| compound | case | method | remark | O 1s BE shift (initial state only) vs. mean O BE of the defect-free film [eV] | initial-state oxygen 1s core-electron binding energy minus that of the same atom without the defect [eV] |
|---|---|---|---|---|---|
| amorphous InGaZnO4 of low density (4.75 g/cm³) | O atom (bonded to 1 Ga and 2 Zn; 3.27 Å from the defect) at interstitial H (charge +1; as a hydroxyl; nearest metals Zn at 2.5 Å, In at 2.6 Å, Ga at 2.6 Å, Zn at 2.6 Å and Zn at 2.8 Å) | r²SCAN | not checked against measurements; a learned potential made the glass; includes a lasting rearrangement of the glass; without the cell's charged background, about 0.2 eV higher per unit of positive charge; with the core hole its sign may differ | 0.11 | -0.11 |